Computed values

formula & symmetry & system & theory & remark & result \\
\hline
monoclinic ZrO2 & P21/c & Al on Zr's site, charge +1, spin 1, about C1 symmetry, nucleus: O with 3 Zr at 2.15 to 2.23 Å, 2.6 Å from the atom with the most spin & HSE & a lower, rearranged state exists & ¹⁷O Fermi contact term -25.0 MHz; axial component of the ¹⁷O hyperfine tensor, (A∥ − A_iso)/2 -60.0 MHz; ¹⁷O NQCC -12.9 MHz; quadrupolar asymmetry parameter ηQ 0.03; spin density integrated over the atom's Voronoi cell 0.782 electrons; l = 0 projected spin population in the atom's PAW sphere 0.012 electrons \\
monoclinic HfO2 & P21/c & F on O's site next to interstitial H, charge +1, spin 1/2, on the O site with 3 Hf at a mean 2.08 Å, about C1 symmetry, nucleus: O with 4 Hf at 2.12 to 2.29 Å, 2.13 Å from the atom with the most spin & DD-PBE0 on HSE06 geometries & this charge is never the stable one & ¹⁷O Fermi contact term -2.95 MHz; axial component of the ¹⁷O hyperfine tensor, (A∥ − A_iso)/2 -7.04 MHz; spin density integrated over the atom's Voronoi cell 0.087 electrons \\
MgO & Fm-3m & N on O's site, charge +1, spin 1, about D3d symmetry, nucleus: O with 6 Mg at 2.10 to 2.15 Å, 2.92 Å from the atom with the most spin, mean of 6 alike & PBEsol on HSE06 geometries & - & ¹⁷O Fermi contact term -2.53 MHz; axial component of the ¹⁷O hyperfine tensor, (A∥ − A_iso)/2 -5.82 MHz; ¹⁷O NQCC -1.21 MHz; spin density integrated over the atom's Voronoi cell 0.071 electrons \\
α-quartz silicon(IV) oxide & No. 154 & Sn–H defect pair (Sn(Si)–H(i)), charge 0, spin 1/2, about C1 symmetry, nucleus: O with 2 Si at 1.62 Å, 3.4 Å from the atom with the most spin & r2SCAN on HSE06 geometries & in a test radical the isotropic part was over 25% off the all-electron value & ¹⁷O Fermi contact term -8.69 MHz; axial component of the ¹⁷O hyperfine tensor, (A∥ − A_iso)/2 -1.51 MHz \\
hafnon (hafnium(IV) silicate) & - & Al-for-Si substitution, charge 0, spin 1/2, about Cs symmetry, nucleus: O with 1 Al at 1.82 Å and 2 Hf at 2.20 to 2.35 Å, with the most spin & PBEsol on HSE06 geometries & a lower, rearranged state exists & ¹⁷O Fermi contact term -18.5 MHz; axial component of the ¹⁷O hyperfine tensor, (A∥ − A_iso)/2 -70.0 MHz; ¹⁷O NQCC -6.82 MHz; spin density integrated over the atom's Voronoi cell 0.481 electrons \\
alpha-Al2O3 & R-3c & vacancy of O, charge -1, spin 1/2, about C1 symmetry, nucleus: O with 4 Al at 1.84 to 1.95 Å, 3.15 Å from the atom with the most spin & r2SCAN on HSE06 geometries & this charge is never the stable one; in a test radical the isotropic part was over 25% off the all-electron value & ¹⁷O Fermi contact term -27.9 MHz; axial component of the ¹⁷O hyperfine tensor, (A∥ − A_iso)/2 -2.46 MHz \\
InGaZnO4 (indium gallium zinc oxide) & No. 10 & S-for-O substitution, Ga and Zn ordered in rows, charge +3, spin 1/2, on the O site with 3 In and 1 Zn at a mean 2.12 Å, about C1 symmetry, nucleus: O with 1 Zn at 2.02 Å, 2 In at 2.16 to 2.20 Å and 1 S at 2.27 Å, 2.27 Å from the atom with the most spin & DD-PBE0 on HSE06 geometries & this charge is never the stable one & ¹⁷O Fermi contact term -93.1 MHz; axial component of the ¹⁷O hyperfine tensor, (A∥ − A_iso)/2 -48.4 MHz; ¹⁷O NQCC -4.39 MHz; spin density integrated over the atom's Voronoi cell 0.300 electrons \\
rutile titanium(IV) oxide & No. 136 & W-for-Ti substitution, charge +1, spin 1/2, about D2h symmetry, nucleus: O with 3 Ti at 1.94 to 1.99 Å, 3.49 Å from the atom with the most spin, mean of 4 alike & PBEsol on HSE06 geometries & - & ¹⁷O Fermi contact term -0.84 MHz; axial component of the ¹⁷O hyperfine tensor, (A∥ − A_iso)/2 -0.10 MHz; ¹⁷O NQCC 0.95 MHz; spin density integrated over the atom's Voronoi cell -0.001 electrons \\
AlN (aluminium nitride) & - & O–vacancy defect pair (O(N)–V(N)), charge -1, spin 1/2, about Cs symmetry, nucleus: O with 3 Al at 1.81 to 1.89 Å, part of the defect, 2.54 Å from the atom with the most spin & HSE & - & ¹⁷O Fermi contact term -1.79 MHz; axial component of the ¹⁷O hyperfine tensor, (A∥ − A_iso)/2 -0.55 MHz; ¹⁷O NQCC 2.72 MHz; quadrupolar asymmetry parameter ηQ 0.22; spin density integrated over the atom's Voronoi cell 0.010 electrons; integrated p spin density inside the atomic PAW sphere 0.003 electrons \\
bixbyite diindium trioxide & No. 206 & Cr-for-In substitution, charge 0, spin 3/2, on the In site with 6 O at a mean 2.18 Å, about S6 symmetry, nucleus: O with 1 Cr at 2.05 Å and 3 In at 2.16 to 2.23 Å, 2.05 Å from the atom with the most spin, mean of 6 alike & PBEsol on HSE06 geometries & - & ¹⁷O Fermi contact term -0.27 MHz; axial component of the ¹⁷O hyperfine tensor, (A∥ − A_iso)/2 1.34 MHz; ¹⁷O NQCC 1.56 MHz; spin density integrated over the atom's Voronoi cell 0.006 electrons \\
ordered Hf0.5Zr0.5O2 & No. 7 & C-for-O substitution, polar orthorhombic phase, Hf and Zr in alternate (001) planes, charge +1, spin 1/2, on the O site with 2 Hf and 2 Zr at a mean 2.19 Å, about C1 symmetry, nucleus: O with 2 Zr at 2.04 to 2.18 Å and 1 Hf at 2.10 Å, 2.72 Å from the atom with the most spin & HSE & this charge is never the stable one & ¹⁷O Fermi contact term -10.4 MHz; axial component of the ¹⁷O hyperfine tensor, (A∥ − A_iso)/2 -4.99 MHz; ¹⁷O NQCC 1.49 MHz; quadrupolar asymmetry parameter ηQ 0.39; spin density integrated over the atom's Voronoi cell 0.034 electrons; l = 0 projected spin population in the atom's PAW sphere 0.001 electrons \\
ZnO (zinc monoxide) & - & Al–vacancy defect pair (Al(Zn)–V(Zn)), charge +1, spin 1, about Cs symmetry, nucleus: O with 4 Zn at 1.95 to 1.98 Å, 3.03 Å from the atom with the most spin, mean of 2 alike & r2SCAN on HSE06 geometries & in a test radical the isotropic part was over 25% off the all-electron value & ¹⁷O Fermi contact term -2.13 MHz; axial component of the ¹⁷O hyperfine tensor, (A∥ − A_iso)/2 -3.47 MHz \\
α-quartz germanium(IV) oxide & - & O vacancy, charge +1, spin 1/2, about C1 symmetry, nucleus: O with 2 Ge at 1.74 Å, 4.43 Å from the atom with the most spin & DD-PBE0 on HSE06 geometries & this charge is never the stable one & ¹⁷O Fermi contact term -7.15 MHz; axial component of the ¹⁷O hyperfine tensor, (A∥ − A_iso)/2 -0.94 MHz; ¹⁷O NQCC -7.73 MHz; spin density integrated over the atom's Voronoi cell 0.006 electrons \\